Calculated properties

1. Y₂VPO₈ in I4̄m2, point defect N_P, 1 in 4: HSE06 theoretical widest gap near the Fermi level 4.131 eV, theoretical gap between filled and empty levels 4.131 eV
2. K₂BaMnV₂O₈ in P3̄m1, neutral point defect Vac_O (2-fold site), 28-atom cell: vdW-DF (remark: doubtful) theoretical widest gap near the Fermi level 0.848 eV
3. BaMo6Te6 in P-6, neutral Te-on-Mo antisite (site 1 of 2), 26-atom cell: HSE06 theoretical widest gap near the Fermi level 0.433 eV, theoretical gap between filled and empty levels 0.433 eV
4. KScTi₂O₆ in C2/c, point defect Sn_Sc, 1 in 4: LDA theoretical widest gap near the Fermi level 1.989 eV, theoretical gap between filled and empty levels 0.337 eV